A neutral Se vacancy (site 1 of 2) in MoS₄Se₂W₂ (space group P3m1) (36 atoms/cell) was studied in PBE+D3(BJ), where its calculated HOMO-LUMO gap equals 0.199 eV and its calculated largest energy gap near the Fermi level equals 0.215 eV.
Substitutional In on the Hg site in stannite Cu₂HgSiTe₄ (1 out of 4) was studied in r2SCAN meta-GGA, where its calculated HOMO-LUMO gap equals 0.000 eV.
Within DFT (PBEsol), AlGa₃N₃P (space group Cm) is found to have a calculated HOMO-LUMO gap of 0.000 eV.
Substitutional Se on the As site in As₂Cd (space group I4₁22) (dopant: Se, 6.25%) was studied in DFT (PBEsol), where its calculated HOMO-LUMO gap equals 0.000 eV.